DFT results

formula  theory  smallest cross-interface atomic separation [angstrom]
orthorhombic YCuS2 (100)/cubic C (111)  r2SCAN+rVV10  1.85